r²SCAN predicts that Sr$_3$SiO (No. 62) (biaxially strained by -2.4% in the (001) plane) has a longest distance from Si to its first shell of neighbours of 3.534 Å and a strain normal to the (001) plane of 1.538 %.
GGA-PBEsol predicts that MnCr$_3$Pt$_{12}$ (No. 229) has a bulk modulus of 261 GPa.